DFT results

Q: What does GFN1-xTB (tight binding) give for ordered Ge0.75Si0.25 in P-4m2 (under uniaxial strain of +1.5% in the [100] direction, other dimensions fixed)?
A: The E_strain is 2.035 meV per atom and the uniaxial stress (tension positive) is 1.800 GPa.

Task: estimate the PBEsol result for CuPt-ordered In0.5Ga0.5Sb in R3m (+2% axial strain in the [11-20] direction).
Answer: E_strain 2.235 meV per atom and uniaxial stress (tension positive) 1.140 GPa

Task: estimate the rVV10 result for lead(II) titanate in Amm2 (at the lattice parameters of BaTiO3).
Answer: calculated smallest direct gap 2.426 eV

Q: What does PBEsol give for Nb3CN2 in P-6m2 ((0001) in-plane biaxial strain of -4.5%)?
A: The average DOS within approximately ±0.2 eV of the Fermi level is 0.366 states/eV per atom.

Task: estimate the r2SCAN+D4 result for RbKCa2F6 in Fm-3m (remark: doubtful).
Answer: hole eff. mass (directional harmonic avg.) 3.694 m_0

Task: estimate the PBEsol result for HgAl2S4 in P-42m (remark: doubtful: it includes the strain energy of another functional's geometry).
Answer: heat of formation -0.83 eV atom⁻¹

Q: What does PBEsol give for K2SeBr6 in Fm-3m (+1% biaxial strain in the (001) plane)?
A: The E_strain is 0.330 meV per atom and the average in-plane normal stress (+ tensile, − compressive) is 0.190 GPa.

Task: estimate the AM05 result for ordered WS1.25Se0.75 in P3m1 ((0001) in-plane biaxial strain of -3%).
Answer: hole eff. mass (directional harmonic avg.) 1.212 m_0